DFT results

At the r2SCAN ΔSCF level, a Zn atom (neighbours O at 2.04, 2.12, 2.24 and 2.25 Å; H at 1.64 Å; nearest metal Ga at 2.92 Å; 1.64 Å from the defect) at interstitial H (charge -1; as H on metal; nearest metals Zn at 1.6 Å, Ga at 2.0 Å, Zn at 3.0 Å, Zn at 3.1 Å and In at 3.2 Å) in low-density a-InGaZnO$_4$ (ρ = 5.53 g/cm³) (remark: not checked against measurements; a learned potential made the glass; usually not the lowest form at this charge; without the cell's charged background, about 0.2 eV higher per unit of positive charge) shows a core-level Zn 2p binding-energy shift (relative to its element's mean in the defect-free film) of 0.09 eV.